Calculated properties

Calculations on an ordered monolayer of the thiol C8H18S (R-SH → RS* + H*, R = octyl, H* on a surface anion) on TiO₂ (anatase, (101) surface, no adsorbates) (3.45 molecules per nm², 2 per cell) with rev-vdW-DF2 (remark: this kind of calculation missed its lab check; protons moved, so the layer isn't quite the equation's product) yield an adlayer thickness from the outermost atom of the uncoated surface to that of the adsorbates, disregarding hydrogen of 8.1 Å.
Calculations on a 6-atom Zn cluster on bare TiN(111), ending in Ti (lowest form found, unreacted with the surface) with GGA-PBEsol (remark: the same calculation in r2SCAN+rVV10 missed its lab check; includes a change of the slab's own moment; a larger cell may hold a lower, longer shape; the slab's magnetism may be an artefact) yield an energy to remove one atom from the cluster as an isolated adatom of 0.42 eV.
Calculations on the gas-phase dissociative electron attachment e⁻ + CH4 → CH3⁻ + H with PBE0-D3(BJ)//ωB97X-D3(BJ) (remark: not checked against measurements) yield a thermodynamic threshold energy at 0 K of 4.40 eV.
Calculations on an O atom (of a hydroxyl; neighbours Ga at 1.91 Å (which has 4 O), Ga at 1.95 Å (4 O); H at 0.993 Å; 0.99 Å from the defect) at interstitial H (charge +1; as a hydroxyl; nearest metals Ga at 2.4 Å, Ga at 2.5 Å, Ga at 2.5 Å, Ga at 2.7 Å and In at 3.2 Å) in amorphous InGaZnO_x (In/Ga/Zn molar ratio 1/3/2) with LAK with a full core hole on r²SCAN geometries (remark: such values missed their lab check; a learned potential made the glass) yield an E_onset(with defect) − E_onset(without defect) for the same atom's O K-edge absorption of 2.04 eV and an O K-edge XANES centroid shift (same atom, with defect minus without) of 1.00 eV.
With r²SCAN+rVV10, we obtain for hexafluoroacetylacetone (enol) adsorbed on θ-TaN(0001), with a full layer of NH in the places of the next N (coverage 1.12 per nm², intact) (remark: not checked against measurements; an idealized termination) an Ead (negative values indicate attraction to the surface) of -0.83 eV.
Calculations on the reaction RuO4 → RuO3* + O* at a full inhibitor layer of isopropanol (bound by iPrOH → C3H7O* + ½ H2; 3.8 per nm²), less one molecule per cell, on bare Ru(0001) (1.57 nm² cell) with optB88-vdW//r²SCAN+rVV10 (remark: not checked against measurements; its electronic state is in doubt) yield a reaction energy before product desorption, relative to the separated reactants of -4.88 eV.
Calculations on non-polar orthorhombic Hf₀.₅Zr₀.₅O₂ (space group Pbcn) (clamped to the polar phase's (111) plane at +3% biaxial strain, in its own lowest orientation, one quasi-random Hf16Zr16O64 cell) with r²SCAN+rVV10 yield a V per cation of 36.55 Å³ and an average in-plane stress (positive = tensile, negative = compressive) of 3.2 GPa.
With RPBE-D3//r²SCAN+rVV10, we obtain for O₂ on α-cristobalite SiO₂ (101) with 4.9 CH₃ groups bonded to Si per square nanometre (coverage 0.61 per nm², intact) (remark: not checked against measurements; at best metastable, as a reacted form is lower in r2SCAN+rVV10) an Ead (negative values indicate attraction to the surface) of -0.09 eV.
Calculations on cyclo[C(CHCH₃)CHCHCHCH]/CoSi₂(111) adsorption system (Si-terminated surface) with r²SCAN+rVV10//rev-vdW-DF2 (remark: the same calculation in rev-vdW-DF2 missed its lab check) yield an adsorption energy, with more negative values meaning stronger binding of -2.06 eV and an E_form using CH₄ gas and H₂ gas as references of 7.28 eV.
Calculations on the band of the antisymmetric C-H stretch of CH3 bonded to Al (4 modes per cell) at the reacting site after the step Si-H* + AlMe3 → Si-AlMe2* + CH4 on Si(100)-(2×1), with one H on each dimer atom (1.2 nm² cell) with r²SCAN+rVV10 (remark: the product may have lower forms) yield a lower end of the band's harmonic frequency range of 3064 cm⁻¹, a position of the band's highest-lying mode in the harmonic approximation of 3094 cm⁻¹, a band position in the harmonic approximation with the electric vector perpendicular to the surface of 3091 cm⁻¹ and a harmonic wavenumber ν̃ probed by an in-plane electric field of 3071 cm⁻¹.
With HSE06 on r²SCAN geometries, we obtain for a Ga atom (neighbours O at 1.83, 1.85 and 1.85 Å; H at 1.71 Å; nearest metal In at 2.95 Å; 1.71 Å from the defect) at an O vacancy holding one H (charge +1; as H on metal; the missing O was bonded to 2 In, 1 Ga and 1 Zn; nearest metals Ga at 2.0 Å, In at 2.0 Å, In at 2.5 Å, Zn at 2.8 Å and Zn at 3.5 Å) in reduced-density amorphous InGaZnO₄ (ρ = 4.75 g cm⁻³) (remark: such values missed their lab check; a learned potential made the glass) a ⁷¹Ga C_Q of 17.9 MHz and an electric field gradient asymmetry parameter of 0.31.
Calculations on H₂SO₄ + Ta(O)(OH)₂(OTa(O)(OH)₂) → Ta(O)(OH)₂(OS(O)₂(OH)) + Ta(O)(OH)₃ (aqueous phase) (undissociated molecules at 1 mol/L in pure water, no explicit solvent) with LC-ωPBE-D3(BJ)/SMD//B3LYP-D4 (remark: checked against only a few measurements) yield a free-energy change ΔG from reactants to products at 25 °C of -15.3 kJ/mol.
With rev-vdW-DF2, we obtain for the (111) facet of Al₃Sc, Al/Sc-terminated, with adsorbed CO (1.16 nm² cell) (remark: the surface itself rearranges; at best metastable in rev-vdW-DF2; lies above a mixture of thinner and denser layers in rev-vdW-DF2) a WF at 11.2 per nm² of 5.63 eV.
With ωB97M-V//ωB97X-D3(BJ), we obtain for the gas-phase dissociation P(OH)3 → P(OH)2 + OH (remark: not checked against measurements) a bond dissociation energy D_0 of 4.52 eV.
With HSE06-D3(BJ)//r²SCAN+rVV10, we obtain for the etch step (*Ge)2GeF2 + F2(g) → (*Ge)GeF3 + *GeF (F2 breaking the Ge-Ge back bond; once the site has reacted with 1 HF) on Ge(100)(2×1) with two H atoms per dimer (one on each Ge) (1.28 nm² cell) (remark: not checked against measurements) a reaction energy from separated reactants to product of -5.85 eV and a reaction energy from separated reactants to product at the most favorable site found of -6.07 eV.
Calculations on the reaction B-O + H2 → B-H + H-O of one molecule with one B-O bond in borophosphosilicate glass with three B and two P to 14 Si (modelled as Si28B6P4O75) (mean over 3 typical bonds) with PBE0-D3(BJ) on r²SCAN+rVV10 geometries (remark: barely checked against measurements; the glass is a bond-switching model; probably about 0.2 eV too low, to judge by coupled cluster on molecules; at some sites the attacked bond doesn't fully break) yield a TS energy (relative to the isolated molecule and bare glass) of 2.08 eV and an activation energy relative to the molecule's lowest-energy state next to the bond of 2.19 eV.
With ωB97X-D3(BJ), we obtain for gaseous MoO2(acac)2 (acac: acetylacetonate) a dipole moment of 7.13 D.
Calculations on Y-doped polar orthorhombic Hf₀.₅Zr₀.₅O₂ (Pca2₁) with Y on 6.25% of cation sites and charge-compensating vacancies on 1.56% of O sites ((001) film at -3% biaxial strain, one quasi-random Hf15Zr15Y2O63 cell) with r2SCAN meta-GGA (remark: not checked against measurements) yield an average low-frequency dielectric constant at constant strain of 21.6, a through-thickness static dielectric constant at fixed strain of 24.7, a direction-averaged optical permittivity of 4.82, an ε11^S (static, a = long axis) of 18.5, a constant-strain static dielectric constant, b-axis component of 21.7 and a low-frequency dielectric constant along [001], the polar axis, at constant strain of 24.7.
Calculations on anatase TiO2 with 2 Sb for Ti and 2 N for O in 8 formula units (lowest arrangement found, stress-free, space group Pmm2, the ideal anatase cell's axes a ≤ b, single domain at 0 K and fixed strain) with r²SCAN+rVV10 with PBEsol's Born charges and ε∞ (remark: this method missed its lab check; functionals disagree on whether it's polar; the cell is polar, so this may be a frozen ferroelectric's response) yield a large-signal permittivity along b over ±1 MV/cm of 72.7, a ΔPb from 0 to 1 MV/cm (E ∥ b) of 6.34 μC/cm² and a volumetric capacitive energy density at 1 MV cm⁻¹ along b of 2.45 J/cm³.
Calculations on Ti in an interstitial position (Tiᵢ) in boron carbide in Cm, No. 8 (with the pure elements as reservoirs) with HSE06 hybrid DFT (remark: a lower state may be missing; a hybrid suits this metal reservoir poorly; not checked against measurements) yield a charge-state 0 formation energy (EF at the VB maximum) of 4.63 eV, a charge-state -1 formation energy (EF at the VB maximum) of 7.16 eV and a charge-state -2 formation energy (EF at the VB maximum) of 10.50 eV.
Calculations on W-doped β-Ga₂O₃ (C2/m, 2.5% of Ga sites substituted, 9.5×10²⁰ cm⁻³) (periodic array of neutral dopants, site beside 6 O, at the undoped r2SCAN lattice, no spin-orbit coupling) with LAK on r²SCAN geometries (remark: not checked against measurements; one dopant per cell can't show mixed charge states; dopant states pin the Fermi level, so the carrier count is an estimate) yield a free electrons per dopant of 0.04.
With optB88-vdW//rev-vdW-DF2, we obtain for CCH₂CHC* → CCHCHC* + H* on Ir(111) (remark: not checked against measurements) a ΔE_rxn (species adsorbed separately) of -0.08 eV.
With LAK on r²SCAN geometries, we obtain for a Ga atom (bonded to 4 O; 3.58 Å from the defect) at interstitial H (charge -1; as a hydroxyl; nearest metals Zn at 2.3 Å, Zn at 2.3 Å, Zn at 2.5 Å, In at 2.7 Å and In at 3.1 Å) in amorphous In-Ga-Zn oxide (In:Ga:Zn = 4:2:3) (remark: such values missed their lab check; a learned potential made the glass; it may ionize in a larger cell; metals trap two of the electrons, and in HSE06 such forms are almost never as stable as charge +1; the sign means little, as η is near 1) a ⁷¹Ga C_Q of 15.3 MHz.
Calculations on the reaction C2H5* → C2H4* + H* on Si-terminated C49-TiSi2(021) (axes a < c < b) with harmonic transition-state theory on rev-vdW-DF2 (remark: this method missed its lab check on barriers) yield a log10 kf(200 °C) in s⁻¹ of -2.9, a log10 kf(300 °C) in s⁻¹ of -0.2, a log10 kf(400 °C) in s⁻¹ of 1.7 and a log₁₀(k_−1/s⁻¹), reverse step, per site with θ = 1 for each reacting adsorbate, T = 300 °C of 2.4.